Simulation summary

crystal & case & method & remark & σ_peak (O K-edge absorption, 1st of 3 peaks) [Mb] & O K-edge absorption cross section at the 2nd of 3 peaks [Mb] & O K-edge XANES intensity at the top of peak 3 of 3 (as a cross section) [Mb] \\
\hline
amorphous InGaZnO4 (cooled at 3 K/ps) & O atom (neighbours Ga at 1.85 Å (which has 5 O), Zn at 2.08 Å (4 O), In at 2.16 Å (6 O), In at 2.19 Å (6 O)), defect-free, quenched sample 4, 1 eV broadening, energy scale calibrated to ZnO's measured peak & LAK with a full core hole on r²SCAN geometries & not checked against measurements; a learned potential made the glass & 1.28 & 0.74 & 0.41 \\